formula	space group	system	method	remark	result
the gas-phase dissociation MoCl5(NH2)⁻ → MoCl5⁻ + NH2	-	-	ωB97M-V//ωB97X-D3(BJ)	not checked against measurements; far from the other functionals	dissociation energy at 0 K 1.49 eV
SiCl$_{2}$OC(CH$_{3}$)(CHC(CH$_{3}$)(O))* → SiClOC(CH$_{3}$)(CHC(CH$_{3}$)(O))* + Cl* on Si-terminated CoSi$_{2}$(111)	-	-	r²SCAN+rVV10//rev-vdW-DF2	not checked against measurements	reaction energy (each species adsorbed separately) 0.01 eV
amorphous phase of In-Ga-Zn-O with 5:1:6 cation stoichiometry	-	O atom (bonded to 2 In and 1 Zn at 1.95 to 2.07 Å), quenched sample no. 1, free of defects	LAK on r²SCAN geometries	such values missed their lab check; a learned potential made the glass	quadrupole coupling C_Q of ¹⁷O 3.52 MHz
HCN* on Si-terminated IrSi(011) (setting with b < a < c)	-	-	rev-vdW-DF2	this method missed its lab check	adsorption energy (negative if bound) -1.29 eV; formation energy (against CH4(g), NH3(g) and H2(g)) 1.92 eV
TiN(111), with a full layer of O in the places of the next N, and H on one O in three	-	surface O atom (bonded to 3 Ti; accepting an H bond from N; 0.1 Å below the adsorbate-free surface's top heavy atom) beside reacted N2H4 (turned into H5N2 (with H from the slab, with no bond to the surface)), coverage 1.08 per nm²	PBEsol ΔSCF on r²SCAN+rVV10 geometries	its lab check passed, but had no case like this; an idealized termination; other products may be lower	core-level O 1s binding energy (from the Fermi level, calibrated to one measured line) 530.44 eV
amorphous phase of In-Ga-Zn-O with 10:1:1 cation stoichiometry	-	In atom (bonded to 5 O; 3.79 Å from the defect) at an O vacancy (charge +2; the missing O was bonded to 4 In; nearest metals In at 2.1 Å, In at 2.3 Å, In at 2.7 Å, In at 2.9 Å and In at 3.2 Å)	r2SCAN	not checked against measurements; a learned potential made the glass; without the cell's charged background, about 0.2 eV higher per unit of positive charge; with the core hole its sign may differ	initial-state In 1s binding-energy shift (relative to its element's mean in the defect-free film) 0.09 eV; initial-state In 1s binding-energy shift (relative to the same atom without the defect) 0.04 eV
gas-phase dissociative ionization e⁻ + GaH(OtBu) → GaH⁺ + OtBu + 2 e⁻	-	-	B2GP-PLYP-D3(BJ)//ωB97X-D3(BJ)	not checked against measurements	thermochemical threshold energy at 0 K 10.91 eV
diamond cubic elemental silicon	-	Si interstitial (Si$_{i}$), lowest-energy structure taken separately for each charge	r2SCAN	-	relaxation volume (charge 0) 12.2 Å³; slope of the formation energy with tensile biaxial strain in the (001) plane (charge 0, minimum over orientations) -123 meV/%; slope of the formation energy with tensile biaxial strain in the (001) plane (charge 0, maximum over orientations) -79 meV/%; slope of the formation energy with tensile strain under uniaxial stress along [110] (charge 0, minimum over orientations) -119 meV/%; slope of the formation energy with tensile strain under uniaxial stress along [110] (charge 0, maximum over orientations) 4 meV/%
substitutional F atom in the top layer of Ir(100)	-	F displaced from the lattice site after relaxation	rev-vdW-DF2	this method missed its lab check on pure metals; the real surface reconstructs, unlike this one	substitution energy (F taken from gaseous HF minus ½ H2, Ir returned to solid Ir) 0.70 eV; segregation energy (from the like site 3.8 Å deep, negative if this site is favored) -3.69 eV
a-Si$_{3}$N$_{4}$ with 4.3 NH$_{2}$/nm² and 4.3 NH/nm²	-	reaction N-H* + Ru(tmm)(CO)3 → N-Ru(CO)3(tmm·H)* (Ru(tmm)(CO)3 = tricarbonyl(trimethylenemethane)ruthenium) at a full inhibitor layer of acetylacetone (enol) (bound by Hacac + NH2* → C5H7O2* + NH3; 3.4 per nm²), less one molecule per cell,, A = 1.16 nm², P = 10 Pa	transition-state theory on ωB97M-V//r²SCAN+rVV10	not checked against measurements; its edge-sharing tetrahedra may be unusually reactive; one patch of a glass that a learned potential made; other bonds change too; the product can fall back, so it assumes a further step that takes 1 s; the slab has a lower form; with estimated vibrations	log10 of the net rate per site in s⁻¹, ignoring competing reactions (150 °C) -28.7; log10 of the net rate per site in s⁻¹, ignoring competing reactions (250 °C) -23.4; log10 of the net rate per site in s⁻¹, ignoring competing reactions (350 °C) -21.0
amorphous Ga2O3	-	O atom (bonded to 3 Ga; 2.46 Å from the defect) at interstitial H (charge -1; as H on metal; nearest metals Ga at 1.5 Å, Ga at 2.3 Å, Ga at 3.0 Å, Ga at 3.4 Å and Ga at 3.5 Å)	r2SCAN	such values missed their lab check; a learned potential made the glass; usually not the lowest form at this charge; includes a lasting rearrangement of the glass	quadrupole coupling C_Q of ¹⁷O 4.75 MHz; field-gradient asymmetry η 0.59
CrB-type calcium monosilicide	-	-	PBEsol + Boltzmann transport	the same calculation in r2SCAN missed its lab check	phonon-limited resistivity at 295 K (along a) 36.1 μΩ cm; phonon-limited resistivity at 295 K (along b) 54.1 μΩ cm; phonon-limited resistivity at 295 K (along c) 20.2 μΩ cm; phonon-limited resistivity at 295 K (averaged over directions) 31.3 μΩ cm
gas-phase dissociative ionization e⁻ + La(tBu)Cl2 → La(tBu)Cl + Cl⁺ + 2 e⁻	-	-	PBE0-D3(BJ)//ωB97X-D3(BJ)	not checked against measurements	thermochemical threshold energy at 0 K 18.28 eV
aqueous-phase Ga–O bond scission by HF + H$_{3}$O⁺ in the Ga$_{2}$O$_{3}$ model cluster Ga(OH)$_{2}$(H$_{2}$O)-OGa(OH)$_{2}$(H$_{2}$O)	-	3 extra explicit H2O, [preassociated etchant] = 1 M, via initial coordination of the entering group to the metal	ωB97M-V/SMD//B3LYP-D4	this method missed its lab check; the metal has fewer neighbors than in many solids, so may react far more easily than its film; the metal may hold too few waters; ωB97M-V's barriers on metals are below measured ones; forms with a further bridge, which can be much lower, were left out	Gibbs energy barrier at 25 °C (largest rise from the reactants or any minimum reached first) 51.1 kJ/mol; log10 of the Eyring rate per bond in s⁻¹ (25 °C, 1 mol/L of preassociated etchant) 3.8
B-Ta2O5	C2/c	As on O's site, on the 8f site with 2 Ta neighbours at a mean 1.92 Å	r²SCAN with HSE06 band edges	a further charge may be stable; this method missed its lab check	highest stable charge 5 e; lowest stable charge -1 e
amorphous SiO$_{2}$ with 4.1 OH/nm²	-	reaction C6H4N3* + H2 → benzotriazole + H* at a full inhibitor layer of benzotriazole (bound by benzotriazole + OH* → C6H4N3* + H2O; 2.1 per nm²), A = 1.45 nm², P = 10 Pa	transition-state theory on HSE06-D3(BJ)//r²SCAN+rVV10	r2SCAN+rVV10 missed its lab check on layers' densities and losses; one patch of a glass that a learned potential made; the slab has a lower form	log10 of the net rate per site in s⁻¹, ignoring competing reactions (150 °C) -15.9; log10 of the net rate per site in s⁻¹, ignoring competing reactions (250 °C) -12.4; log10 of the net rate per site in s⁻¹, ignoring competing reactions (350 °C) -10.0; log10 of the net rate per site in s⁻¹, ignoring competing reactions (450 °C) -8.3
the reaction Ru(EtCp)* + O* → Ru(cyclo[C(CHCH3)CHCHCHCH])* + OH* on Ru(0001)	-	-	rev-vdW-DF2	this method puts whole depositions too far uphill	reaction energy (each species adsorbed separately) 0.57 eV
the gas-phase dissociative electron attachment e⁻ + AsHF2 → AsHF⁻ + F	-	-	PBE0-D3(BJ)//ωB97X-D3(BJ)	not checked against measurements	thermochemical threshold energy at 0 K 3.34 eV
amorphous InGaZnO$_{4}$ (a-InGaZnO$_{4}$)	-	O atom (bonded to 1 Ga and 3 Zn; 3.92 Å from the defect) at interstitial H (charge -1; as H on metal; nearest metals Zn at 1.7 Å, Zn at 1.8 Å, Ga at 3.0 Å, Ga at 3.0 Å and Zn at 3.2 Å)	r2SCAN	such values missed their lab check; a learned potential made the glass; usually not the lowest form at this charge	quadrupole coupling C_Q of ¹⁷O 3.07 MHz; field-gradient asymmetry η 0.57
Ta_Al at the 180° (11$\bar{2}$0) domain wall in wurtzite AlN	-	armchair-oriented inversion boundary, net defect charge +2 e, 107 Å² of interface per defect	r²SCAN on r²SCAN+rVV10 geometries	not checked against measurements; uncorrected for its images' field, which can attract the wall	binding energy to the wall (positive if they attract) 0.015 eV; size of its energy difference between the two domains 0.000 eV
monoclinic HfO$_{2}$(001) slab supported on non-crystalline SiO$_{2}$	-	O atom (bonded to 1 Si at 1.69 Å and 2 Hf at 2.12 Å; 2.8 Å from the defect's centre; 0.1 Å into the monoclinic HfO2 from the interface) at interstitial H (charge -1; 2.3 Å into the amorphous SiO2 from the interface) in a stack	r²SCAN ΔSCF on HSE06 geometries	atoms' shifts narrowly missed their lab check; one small model of the interface; includes a wider rearrangement of the stack; atoms move off their sites	core-level O 1s binding-energy shift (relative to the same atom without the defect) 1.36 eV
the reaction Ru(EtCp)(dmpd)(g) → Ru(s) + 9 C(s) + 5 CH4(g)	-	dmpd: 2,4-dimethylpentadienyl	RPBE//rev-vdW-DF2	this method missed its lab check, putting depositions too far uphill	electronic reaction energy -4.61 eV; reaction free energy with each gas at 1 bar (200 °C) -7.27 eV; reaction free energy with each gas at 1 bar (300 °C) -7.76 eV; reaction free energy with each gas at 1 bar (400 °C) -8.23 eV
gas-phase dissociative electron attachment e⁻ + Ge(OMe)3 → Ge(OMe)2⁻ + OCH3	-	-	B2GP-PLYP-D3(BJ)//ωB97X-D3(BJ)	not checked against measurements	thermochemical threshold energy at 0 K 1.35 eV
GaN (wurtzite), Mg content 4.17% and Nb content 2.08% of cation sites	-	σ = 0, monodomain, single SQS configuration, Ga$_{45}$Mg$_{2}$NbN$_{48}$	r2SCAN	not checked against measurements	elastic constant C11 346 GPa; elastic constant C12 130 GPa; elastic constant C13 96 GPa; elastic constant C33 372 GPa; elastic constant C44 93 GPa
4H-SiC	P63mc	Mn on Si's site, on the hexagonal site of Si, net spin 2 μB at charge +1 and 3 μB at charge 0	HSE06	from an extrapolated curve; such barriers missed their lab check, and real ones can be far lower	classical capture barrier from the configuration-coordinate curves (electron capture at charge +1) 1.76 eV
removal of CHF$_{2}$ from gaseous CF$_{3}$CH$_{2}$CHF$_{2}$ to leave CF$_{3}$CH$_{2}$	-	parent molecule: 1,1,1,3,3-pentafluoropropane	CCSD(T)//ωB97X-D3(BJ)	not checked against measurements	bond dissociation energy at 0 K 4.07 eV
amorphous phase of In-Ga-Zn-O with 2:2:1 cation stoichiometry	-	In atom (bonded to 5 O; to 6 O without the defect; 2.63 Å from the defect) at interstitial H (charge -1; as H on metal; nearest metals Zn at 1.6 Å, In at 2.3 Å, In at 2.6 Å, Ga at 3.4 Å and In at 3.6 Å)	HSE06 on r²SCAN geometries	such values missed their lab check, which had only other elements; a learned potential made the glass; usually not the lowest form at this charge	quadrupole coupling C_Q of ¹¹⁵In 233 MHz
SiH3(NMe2) adsorbed on bare MgO(100)	-	adsorbed as the whole molecule, 0.71 per square nanometre	r²SCAN+rVV10	not checked against measurements	adsorption energy (negative if bound) -1.23 eV
monoclinic hafnium dioxide	-	Ir on the Hf site (Ir$_{Hf}$)	DD-RSH-CAM	the carriers may be the host's own; a charge may not be stable; a further charge may be stable	highest stable charge 3 e
amorphous In-Ga-Zn oxide (In:Ga:Zn = 3:1:1)	-	In atom (bonded to 5 O; 3.40 Å from the defect) at an O vacancy holding one H (charge +1; as H on metal; the missing O was bonded to 2 In and 2 Zn; nearest metals Zn at 2.0 Å, In at 2.1 Å, In at 2.4 Å, Zn at 2.6 Å and Zn at 3.1 Å)	LAK on r²SCAN geometries	such values missed their lab check, which had only other elements; a learned potential made the glass	quadrupole coupling C_Q of ¹¹⁵In 143 MHz
one fluorine atom incorporated on the silicon sublattice of NiSi at 2.5 Å below the Ni/Si-terminated (111) face	-	lattice parameters b < a < c	r²SCAN+rVV10 on rescaled rev-vdW-DF2 geometries	the same calculation in rev-vdW-DF2 missed its lab check on pure metals	substitution energy (F taken from gaseous HF minus ½ H2, Si returned to solid Si) 2.73 eV; segregation energy (from the like site 4.9 Å deep, negative if this site is favored) 0.07 eV
gas-phase reaction Ru(PF3)4 → Ru(PF3)3 + PF3	-	-	a collision-limit estimate on PBE0-D3(BJ)	not checked against measurements; a ground state's spin is unsure	log10 of an upper bound on the high-pressure rate constant in s⁻¹ (200 °C) -1.5; log10 of an upper bound on the high-pressure rate constant in s⁻¹ (300 °C) 2.1; log10 of an upper bound on the high-pressure rate constant in s⁻¹ (400 °C) 4.6